First-principles data

Calculations on the reaction O-VO(OiPr)2* → O-VO(OH)(OiPr)* + MeCH=CH2 (alkene elimination; following O-H* + VO(OiPr)3 → O-VO(OiPr)2* + iPrOH; the grafted V is bonded to one O of the surface) on OH-terminated α-cristobalite SiO2(101), 4.9 single SiOH/nm² (1.63 nm² surface cell) with transition-state theory on r2SCAN+rVV10 (remark: not checked against measurements) yield a log10 of the rate constant of crossing the barrier in s⁻¹ (100 °C) of -9.2, a log10 of the rate constant of crossing the barrier in s⁻¹ (200 °C) of -4.4, a log10 of the rate constant of crossing the barrier in s⁻¹ (300 °C) of -1.2 and a log10 of the rate constant of crossing the barrier in s⁻¹ (400 °C) of 1.0.